First-principles data

- the reaction Ni(tmeda)Cl2* + B* → Ni(tmeda)Cl* + BCl* on Ni(111), tmeda: tetramethylethylenediamine: rev-vdW-DF2 (remark: this method missed its lab check; the path may rise further; only an estimate, as no saddle converged) transition-state energy relative to the separately adsorbed reactants 0.06 eV
- H$_{2}$* + Cl* → HCl* + H* step on Co/Si-terminated CoSi(100) bearing a Cl precoverage of 8.5 atoms per nm², 1.17 nm² cell: RPBE//rev-vdW-DF2 (remark: the surface itself rearranges; the layer rearranges into a higher form than its reference, and a lower one may exist; the barrier may be too high, as the path starts above the reactants' lowest state) transition-state energy relative to the separately adsorbed reactants 0.76 eV
- reaction Hf(N(CH3)2)3(Cp)* + H* → Hf(N(CH3)2)3* + CpH* on Si-terminated HfSi(210) (axes b < c < a): optB88-vdW//rev-vdW-DF2 (remark: the same calculation in rev-vdW-DF2 missed its lab check; the path may rise further; only an estimate, as no saddle converged) transition-state energy relative to the separately adsorbed reactants 0.54 eV
- the reaction Co(tmeda)Cl* + Al(C2H5)3Cl* → Co(tmeda)(C2H5)Cl* + Al(C2H5)2Cl* on Al/Co-terminated CoAl(110), tmeda: tetramethylethylenediamine: rev-vdW-DF2 (remark: this method missed its lab check; the program warned about an electronic state; only an estimate, as no saddle converged) transition-state energy relative to the separately adsorbed reactants 2.22 eV